{"compound": "homogeneous gas reaction VOCl3 + SiCl2 → VO(SiCl3)Cl2 (bond insertion)", "method": "ωB97X-D3(BJ)", "remark": "a species has a lower, rearranged form", "vanadium–chlorine distance across the broken bond in the product [Å]": 3.64, "MBO(V···Cl) for the cleaved bond in the product": 0.04, "distance between the newly bonded V and Si atoms in the product [Å]": 2.43, "Mayer bond order between the newly bonded V and Si atoms in the product": 0.88, "distance between the newly bonded Si and Cl atoms in the product [Å]": 2.02, "Mayer bond order between the newly bonded Si and Cl atoms in the product": 1.24}
{"compound": "transition state for the gas-phase abstraction reaction VOCl3 + CH3 → VOCl2 + CH3Cl", "system": "doublet path", "method": "ωB97X-D3(BJ)", "r_V–Cl (breaking bond) [Å]": 2.13, "V–Cl Mayer BO (bond being broken)": 1.04, "C···Cl separation in the nascent bond [Å]": 2.58, "Mayer bond order of the developing carbon–chlorine bond": 0.18}